{"compound": "CH2NC on Rh(111)", "method": "rev-vdW-DF2", "shortest adsorbate-to-substrate C–Rh bond distance [Å]": 2.00, "longest C-N bond length in the adsorbate [Å]": 1.33, "longest C-H bond length in the adsorbate [Å]": 1.10}